DFT results

rev-vdW-DF2//r²SCAN+rVV10 gives the reaction O-SiCl3* + N2H4 → O-SiCl2(NHNH2)* + HCl (co-reactant's ligand exchange; following O-H* + SiCl4 → O-SiCl3* + HCl; the grafted Si is bonded to one O of the surface) on low-cristobalite SiO$_{2}$(101) carrying 4.9 single (Q³) SiOH groups per 100 Å² (periodic cell with a 1.63 nm² cross section) (remark: not checked against measurements) an adsorption energy before reaction (negative if bound) of -0.97 eV, a reaction energy (from the separated reactants to the separated products) of 0.02 eV, a reaction energy (from the separated reactants to the separated products, at the best site found) of -0.18 eV, a reaction energy (from the separated reactants to the adsorbed products, before desorption) of -0.43 eV and a desorption energy of the gaseous product of 0.44 eV. HSE06-D3(BJ)//r²SCAN+rVV10 predicts that the reaction SiHCl3(g) → SiCl3* + H* (dissociative adsorption) at facing atoms of two dimer rows (bare Si and bare Si) on clean 2×1-reconstructed Si(001) (periodic cell with a 2.36 nm² cross section) (remark: not checked against measurements; a bare dimer is flat rather than buckled in some state) has an adsorption energy before reaction (negative if bound) of -0.60 eV and a reaction energy (from the separated reactants to the product) of -2.34 eV. HSE06-D3(BJ)//r²SCAN+rVV10 predicts that the reaction H2O(g) → OH* + H* (dissociative adsorption) at the two atoms of one dimer (bare Ge and bare Ge) on otherwise Cl-covered Ge(001)-2×1 (2.56 nm² cell) (remark: not checked against measurements) has an adsorption energy before reaction (negative if bound) of -1.10 eV and a reaction energy (from the separated reactants to the product) of -1.27 eV. RPBE//r²SCAN+rVV10 gives the reaction N-SiHCl2* + NH2 → N-SiHCl(NH2)* + Cl (ligand's substitution by a radical; following N-H* + SiHCl3 → N-SiHCl2* + HCl; the grafted Si is bonded to one NH of the surface) on β-Si$_{3}$N$_{4}$(0001) surface with 6.0 NH$_{2}$/nm² and 6.0 NH/nm² (1.50 nm² slab cell) (remark: not checked against measurements; an electron probably moves on adsorption; the surface has already gained unpaired spins) an adsorption energy before reaction (negative if bound) of -0.60 eV.